{"compound": "W3UN8", "space_group": "Pm-3m", "method": "WC", "remark": "doubtful: it includes the strain energy of another functional's geometry", "energy relative to the composition-weighted average of UN2 and WN2 in their Fm-3m forms [meV atom⁻¹]": 48.64}